First-principles data

crystal & symmetry & case & method & remark & result \\
\hline
single Al adatom on free-standing graphene with a divacancy whose reconstruction gives three five-membered and three seven-membered rings & - & - & r2SCAN+rVV10 & this method missed its lab check & binding strength at the deepest site, measured from the isolated atom (positive if bound) 2.61 eV; transition-state energy relative to the isolated atom, for passage through the sheet 1.37 eV; E_f at the lowest-energy site (μ_Al = bulk Al) 1.13 eV; energy at the through-sheet saddle point with respect to bulk aluminum 5.11 eV; most favourable site energy, adatom on the perfect sheet taken as zero -1.53 eV; transition-state energy for passing through the sheet, relative to an adatom on the pristine sheet 2.45 eV \\
amorphous InGaZnO4 (cooled at 270 K/ps) & - & Zn atom (bonded to 4 O at 1.89 to 2.11 Å) (the 2nd highest in coupling of 3 such), defect-free, quenched sample 8 & HSE06 on r2SCAN geometries & such values missed their lab check; a learned potential made the glass & C_Q (e²qQ/h) of ⁶⁷Zn 27.3 MHz \\
Ru(0001) (clean surface) & - & reaction C2H5O* + H2 → EtOH + H* at a full inhibitor layer of ethanol (bound by EtOH → C2H5O* + ½ H2; 5.7 per nm²), cell footprint 1.57 nm², gas pressure set to 10 Pa & transition-state theory on r2SCAN+rVV10 & this method missed its lab check on layers' densities and losses; a barrierless path may exist; a higher saddle may lie on the way; includes a rearrangement of the surface; the adsorbed molecule has a nearly broken bond & Arrhenius activation energy E_a with the adsorbed state as initial state, T = 250 °C 0.16 eV; lg(A/s⁻¹) for the forward reaction of the adsorbed reactant, T = 250 °C 12.5; lg(k/s⁻¹) for the reaction starting from the adsorbed state, 250 °C 10.9 \\
indium monoantimonide & - & titanium interstitial defect (Ti_i) & r2SCAN+rVV10 with HSE06 band edges & a lower state may be missing; a further charge may be stable; this method missed its lab check & lowest stable defect charge state 0.00 e \\
H2S adsorbed on the hydroxylated bixbyite In2O3 (111) surface (3.4 bridging OH nm⁻²) & - & molecular adsorption, coverage 0.56 nm⁻² & r2SCAN+rVV10 & at best metastable, as a reacted form is lower in r2SCAN+rVV10 & surface distortion energy 0.06 eV; molecular deformation energy on adsorption 0.04 eV; interaction energy between the distorted adsorbate and distorted surface -0.72 eV; nonlocal vdW term of the adsorption energy -0.15 eV; adsorption ΔZPE 0.06 eV; highest harmonic wavenumber of the adsorbate 2602 1/cm \\
the aqueous cleavage of the B-O bond of B(OH)2-OSi(OH)3 (a cluster model of borosilicate glass) by water & - & 3 further explicit waters, in pure water, associative path & LC-ωPBE-D3(BJ)/SMD//B3LYP-D4 & this method missed its lab check & Gibbs free energy barrier at 25 °C (largest rise from the reactants or any preceding minimum) 50.3 kJ/mol; base-10 logarithm of the per-bond Eyring rate (s⁻¹) in neat water at 25 °C 4.0 \\
gas-phase ion-pair dissociation e⁻ + IrF5 → IrF4⁺ + F⁻ + e⁻ & - & - & PBE0-D3(BJ)//ωB97X-D3(BJ) & not checked against measurements; a ground state's spin is unsure & thermochemical reaction threshold ΔE(0 K) 10.72 eV \\
Al–Ca pair (neutral atoms, isolated) & - & pair energy minus the sum of the isolated-atom energies, lowest state found & scalar-relativistic LDA & not checked against measurements & energy relative to the separated atoms at R = 0.15 Å 9304.5 eV; energy relative to the separated atoms at R = 0.2 Å 5343.1 eV; energy relative to the separated atoms at R = 0.25 Å 3355.8 eV; energy relative to the separated atoms at R = 0.3 Å 2278.9 eV; energy relative to the separated atoms at R = 0.35 Å 1642.9 eV; energy relative to the separated atoms at R = 0.4 Å 1175.6 eV \\
amorphous In-Ga-Zn-O (In:Ga:Zn = 1:1:4) & - & Zn atom (neighbours O at 1.87, 2.03 and 2.24 Å; H at 1.60 Å; nearest metal Ga at 2.69 Å; 1.6 Å from the defect) at interstitial H (charge -1; as H on metal; nearest metals Zn at 1.6 Å, Zn at 1.7 Å, Zn at 2.9 Å, Ga at 3.2 Å and In at 3.5 Å) & r2SCAN ΔSCF & not checked against measurements; a learned potential made the glass; usually not the lowest form at this charge; includes a lasting rearrangement of the glass; without the cell's charged background, about 0.2 eV higher per unit of positive charge & Zn 2p core-level shift (CLS) from the mean Zn binding energy in the pristine film 0.38 eV \\
diamond (carbon) & - & substitutional gold (AuC), neutral charge state, spin moment 3 μ_B, defect density 1×10²⁰ cm⁻³ & HSE06 (partly with r2SCAN force constants) + T-matrix and Boltzmann transport & the same calculation in r2SCAN missed its lab check; leaves out scattering by the defect's spin or reorientation; from a small supercell, whose images affect the defect strongly & κ_L (300 K, defect mass perturbation only) 519 W/(m·K); lattice thermal conductivity κ_L at room temperature including only the force-constant perturbation of the defect 985 W/(m·K) \\
Pt(MeCp)Me3 adsorbed on a free monolayer of MoS2 & - & coverage 0.72 per nm², intact & RPBE-D3//r2SCAN+rVV10 & not checked against measurements & ΔE_ads (negative means binding) -0.66 eV \\
anatase TiO2 with 1 Sr for Ti and 2 interstitial H in 16 formula units & - & lowest arrangement found, stress-free, space group C2 & r2SCAN+rVV10 & not checked against measurements & shortest lattice parameter 3.767 Å; second-largest lattice parameter 3.767 Å; longest unit-cell edge 10.063 Å; volume per f.u. 35.71 Å³; greatest distance of any atom from its ideal site 0.87 Å \\
gas-phase reaction BEtCl2 → BHCl2 + C2H4 & - & - & r2SCAN-D4//PBE0-D3(BJ) & not checked against measurements & molar enthalpy of reaction, Δ_rH_m, at 298 K 152.5 kJ/mol \\
interfacial Ti in the Mo(110)/N-TiN(111) coincidence interface (N-terminated TiN) & - & solute occupying the most open Mo site, one per 0.98 nm², surface cells matched 14:13, rotated by 0.8°, TiN strained 0.2% and -2.7% & r²SCAN & not checked against measurements; an idealized interface, with no sites tried inside the TiN & energy of the segregated solute minus that of the solute on a substitutional site in bulk Mo 0.11 eV \\
cubic Sc2O3 & Ia-3 & vacancy of O, charge +2 & r²SCAN & such values missed their lab check & O 1s XPS binding energy shift from the pristine host (initial-state approximation, one atom 2.5 Å away from the defect center) 0.75 eV; initial-state O 1s ΔBE referenced to the defect-free host (1 atom, distance to defect center 2.6 Å, algebraic minimum over 2 nonequivalent sites at that distance) 0.64 eV; O 1s BE(defective) − BE(pristine), initial state only, 2-atom mean for the higher-valued of 2 kinds of site at 2.6 Å from the defect centre 0.73 eV; O 1s XPS binding energy shift from the pristine host (initial-state approximation, one atom 2.7 Å away from the defect center) 0.80 eV; initial-state contribution to the O 1s XPS binding-energy shift from the pristine crystal, averaged over 4 atoms 3.2 Å from the defect centre 0.49 eV; initial-state contribution to the O 1s XPS binding-energy shift from the pristine crystal, averaged over 2 atoms 3.5 Å from the defect centre 0.44 eV \\
gaseous MoO2Cl & - & name: chlorodioxomolybdenum & ωB97M-V//ωB97X-D3(BJ) & a ground state's spin is unsure & energy change of the anion on relaxation from the neutral geometry -0.31 eV \\
Al2O3(0001) (α phase, clean surface) & - & ordered monolayer of the phosphonic acid C12H11O3P (R-PO(OH)2 → RPO3H* + H*, R = biphenyl-4-yl, H* on a surface anion), coverage 2.56 molecules nm⁻², 1 per surface cell & rev-vdW-DF2 & not checked against measurements; protons moved, so the layer isn't quite the equation's product; includes a rearrangement of the surface & reaction energy per molecule relative to the uncoated surface and gas-phase molecules (negative = favorable) -4.74 eV; monolayer formation energy per unit area from the uncoated surface and the gas (negative if favourable) -12.1 eV/nm² \\
ZnO:B (P63mc, [B] = 1.2×10²¹ cm⁻³, 2.78% of Zn sites) & - & periodically repeated neutral dopants, lattice constants fixed at the undoped r2SCAN values, no SOC & r²SCAN & the same calculation in HSE06 missed its lab check & free-carrier optical mass for light polarised along c (rigid-band host, equal electron concentration) 0.457 m₀; m*_opt ⊥ c (undoped host, rigid bands, same n) 0.477 m₀ \\
the aqueous oxidation of the Ge-Si bond of Ge(OSiH3)(SiH3)2-SiH3 (a cluster model of SiGe under its native oxide) by H2O2 & - & 3 further explicit waters, etchant at 1 mol/L, multistep oxidation & LC-ωPBE-D3(BJ)/SMD//B3LYP-D4 & this method missed its lab check & relative Gibbs energy of the pre-reactive complex (25 °C, separated reactants as zero) 29.8 kJ/mol; ΔG for forming the first intermediate from the separated reactants at 25 °C, prior to bond cleavage 89.0 kJ/mol; ΔG(separated reactants → intermediate 2) at 25 °C (bond cleavage with no replacement) 88.3 kJ/mol; Gibbs energy of the third transition state relative to the separated reactants (Ge-O forms, O-O breaks and 2 H transfers, 25 °C) 127.4 kJ/mol; relative free energy of the product complex (PC) at 25 °C, with the sum of the isolated reactants set to zero -412.9 kJ/mol \\
Mo native oxide, modeled as a-MoO3 with 4.1 OH/nm² & - & ethanol adsorbed, cell footprint 1.46 nm², gas pressure set to 10 Pa & transition-state theory on ωB97M-V//r2SCAN+rVV10 & not checked against measurements; one patch of a glass that a learned potential made & lg θ_eq for molecular adsorption at 250 °C, with no reactions considered -3.8 \\
wurtzite AlN & P63mc & Hf on Al's site next to interstitial N, charge -2, Cs symmetry, local vibrational mode: the highest of 3 & r²SCAN & - & normalised kinetic energy distribution (KED) weight in the mode for a neighbouring N atom 2.28 Å away from the defect's N 0.75; fractional contribution to the mode kinetic energy from an Al atom in the neighbourhood of the defect 0.12; proportion of the vibrational mode's kinetic energy localised on the nitrogen of the defect 0.10 \\
bare Mo(110) slab & - & surface Mo atom (bonded to H and 10 Mo, and to C and Al of the adsorbate; 0.1 Å above the adsorbate-free surface's top heavy atom) beside the adsorbed product of the step AlMe2* → AlMe* + Me* (earlier: AlMe3 monomer dissociates at its bond to Me), coverage 0.89 × 10¹⁴ cm⁻² & r2SCAN ΔSCF on r2SCAN+rVV10 geometries & its lab check passed, but had no case like this; the product may have lower forms & Mo 3d5/2 core-level binding energy relative to E_F (calibrated against one experimental peak) 227.72 eV; binding energy offset of the molybdenum 3d5/2 photoemission peak from the substrate's own peak -0.17 eV; Mo 3d5/2 BE shift from the substrate line (initial-state part only) -0.08 eV; final-state component of the Mo 3d5/2 CLS (referenced to the substrate line) -0.09 eV \\
Pb(acac)2 in the solid state & - & molecular crystal in the P21/c structure, primitive cell of 4 formula units & rev-vdW-DF2 & this method missed its lab check on differences between like compounds; melting and decomposition are ignored; this method overstates metal-organics' vapor pressures, on average over tenfold; this functional's sublimation energies depend on the pseudopotentials & decadic logarithm of the saturation pressure p_sat in Pa at 25 °C -3.8; decadic logarithm of the saturation pressure p_sat in Pa at 100 °C 0.4; decadic logarithm of the saturation pressure p_sat in Pa at 150 °C 2.4; decadic logarithm of the saturation pressure p_sat in Pa at 200 °C 4.0; sublimation point at 1 Torr 415 K \\
reaction Al(CH2CHCH2)(N(CH3)2)2* → Al(N(CH3)2)2* + CH2CHCH2* on Al/Rh-terminated RhAl(110) & - & - & harmonic transition-state theory on r2SCAN+rVV10//rev-vdW-DF2 & the same calculation in rev-vdW-DF2 missed its lab check on barriers & log10(k_f/s⁻¹) at 200 °C 7.4; log10(k_f/s⁻¹) at 300 °C 8.5; log10(k_f/s⁻¹) at 400 °C 9.2; log10 of the reverse rate constant in s⁻¹ at 300 °C, per site at unit coverages 3.9; log10 γ at 300 °C, γ = reaction probability per gas-surface collision 0.0 \\